Calculated properties

In the lab, Sb2S3 (orthorhombic, Pnma) shows a band gap of 1.7 eV (300 K).
Task: estimate the HSE06 result for monoclinic Sb2S3 [P2_1/c].
Answer: calculated band gap 2.22 eV

Q: What does r2SCAN+rVV10 give for hexagonal intermetallic EuZn5(11-21) [P6/mmm]?
A: The specific surface energy is 1.26 J/m^2.

Task: estimate the r2SCAN result for the (111) surface of Ca2MgWO6 [P21/c].
Answer: specific surface energy 1.28 J/m^2

Task: estimate the HSE06 result for cubic holmium titanium oxide Ho2Ti2O7 [Fd-3m] (remark: 4f levels left out).
Answer: calculated minimum vertical gap between the valence and conduction bands 4.49 eV and calculated band gap with SOC 4.48 eV

Q: What does r2SCAN give for hexagonal tantalum vanadium silicide Ta2V3Si(21-30) [P6_3/mmc]?
A: The specific surface energy is 2.82 J/m^2.

Q: What does r2SCAN give for Cr2Rh4C [P-3m1]?
A: The formation energy from the elements is -0.01 eV/atom.

Q: What does r2SCAN give for orthorhombic Nd3SbSe2(010) [Immm] (remark: on (010), next to Nd)?
A: The final-state energy for NH3 dissociation onto adjacent sites (r2SCAN) is 0.25 eV.

Q: What does HSE06 give for the point defect V_O^{0} in scheelite-type BaMoO4 [I4_1/a] (O-rich)?
A: The formation enthalpy is 4.91 eV.